Computed values

When an In atom (bonded to 5 O; 3.94 Å from the defect) at interstitial H (charge -1; as H on metal; nearest metals In at 1.8 Å, In at 2.8 Å, Ga at 3.0 Å, Zn at 3.2 Å and In at 3.3 Å) in low-density amorphous structure of InGaZnO4 at 5.24 grams per cubic centimetre is calculated with r2SCAN (remark: such values missed their lab check, which had only other elements; a learned potential made the glass; usually not the lowest form at this charge; includes a lasting rearrangement of the glass), the indium-115 quadrupolar coupling C_Q is -257 MHz and the quadrupole asymmetry parameter η is 0.04.